[DFT-r2SCAN] reduced-density amorphous InGaZnO₄ (ρ = 5.24 g cm⁻³), In atom (bonded to 4 O; 3.14 Å from the defect) at an O vacancy holding one H (charge -1; as H on metal; the missing O was bonded to 2 Ga and 1 Zn; nearest metals Ga at 1.4 Å, Ga at 1.4 Å, Zn at 1.9 Å, Ga at 3.8 Å and In at 3.8 Å) (remark: not checked against measurements; a learned potential made the glass; metals trap two of the electrons, and in HSE06 such forms are almost never as stable as charge +1; without the cell's charged background, about 0.2 eV higher per unit of positive charge; with the core hole its sign may differ): initial-state In 1s core-level shift (CLS) from the mean In binding energy in the defect-free film = -0.08 eV, initial-state ΔBE(In 1s) vs. the same atom without the defect = -0.06 eV
[rev-vdW-DF2//r2SCAN+rVV10] hydroxyl-terminated β-Ga₂O₃(010), 5.8 terminal OH and 5.8 bridging OH per nm², reaction OH* + aniline → NHPh* + H2O (surface group's replacement), periodic surface cell, 1.37 nm² (remark: not checked against measurements): ΔE_ads before reaction (negative if bound) = -1.17 eV, ΔE_rxn from the separated reactants to the separated products = 0.20 eV, ΔE_rxn from the separated reactants to the separated products, at the most favourable site found = 0.17 eV, E(adsorbed products) − E(separated reactants), before desorption = -0.21 eV, desorption energy E_des (gaseous product) = 0.41 eV